Computed values

With r2SCAN meta-GGA, we obtain for Ti_{i} diffusion in wurtzite gallium(III) nitride (P63mc) (path: the lowest for long-range travel within one plane, charge +2) (remark: a change of spin could lower the barrier; the supercell may bias an open shell's anisotropy; not checked against measurements) a slope of the migration barrier with tensile biaxial strain in the (001) plane of -73 meV/%, a slope of the migration barrier with tensile strain under uniaxial stress along [100] (minimum over orientations) of -93 meV/% and a slope of the migration barrier with tensile strain under uniaxial stress along [100] (maximum over orientations) of 48 meV/%.
With r2SCAN meta-GGA, we obtain for an O atom (bonded to 3 In; 3.47 Å from the defect) at an O vacancy holding one H (charge +1; as H on metal; the missing O was bonded to 3 In and 1 Ga; nearest metals Ga at 2.0 Å, In at 2.3 Å, In at 2.4 Å, In at 2.5 Å and In at 2.9 Å) in amorphous indium gallium zinc oxide with an atomic ratio of In:Ga:Zn = 3:1:1 (remark: such values missed their lab check; a learned potential made the glass) a quadrupole coupling C_Q of ¹⁷O of 4.89 MHz and a field-gradient asymmetry η of 0.63.